Simulation summary

orthorhombic CuCaSrSi₃ (space group Fmmm)
functional: r2SCAN
stiffness matrix element C11: 189 GPa
stiffness matrix element C12: 23.0 GPa
stiffness matrix element C13: 39.5 GPa
stiffness matrix element C22: 112 GPa
stiffness matrix element C23: 20.6 GPa
stiffness matrix element C33: 186 GPa

tetragonal UCe₄N₅ (space group I4/mmm)
functional: r2SCAN
magnetic moment at the U site: -1.51 μ_B